[rev-vdW-DF2] elementary step cod* + O* → cyclo[CCH₂CH₂CHCHCH₂CH₂CH]* + OH* on the Rh(100) surface, cod: 1,5-cyclooctadiene (remark: not checked against measurements): reaction energy (each species adsorbed separately) = -0.40 eV